Computed values

The (010) surface of TaVO5 [P21/m] (7.4 Å film) was studied in PBEsol, where its electron affinity equals 4.98 eV. Within PBE, FeMo3 [Fm-3m] is found to have a density of states within about 0.4 eV of the Fermi level of 0.910 states/eV per atom, a spin polarisation near the Fermi level of 24.38 %, a highest zone-centre vibration of the computed cell of 206.9 cm⁻¹, a largest spin moment on one atom of 2.213 μB and an energy of mixing from Mo and Fe in the Im-3m structure of 143.4 meV/atom. Within optB88-vdW, a (001)-oriented BaNi₂As₂ surface [C2/m, monoclinic] (7.8 Å film) is found to have a density of states within about 0.2 eV of the Fermi level of 0.526 states/eV per atom. Within PBE, RhCo₂Pt₃ [P4/mmm, tetragonal] is found to have a volume of 14.0 Å³ per atom. Within rev-vdW-DF2, NbWSTe₃ [P3m1, trigonal] is found to have a density of states within about 0.4 eV of the Fermi level of 0.520 states/eV per atom. Within PBEsol, a film, in (010) orientation, of InPb (about 10 Å thick ({110} on the underlying cubic axes), with Mg for the outermost In) is found to have a work function of 3.72 eV. Within r2SCAN+D3(BJ), the (001) surface of CrB-type CaSi [Cmcm] (3.9 Å film) is found to have a density of states within about 0.2 eV of the Fermi level of 1.145 states/eV per atom. Within HSEsol, the (11-20) surface of Pb5SeTe4 [R-3m] (9.0 Å film) is found to have a theoretical smallest direct gap of 1.436 eV.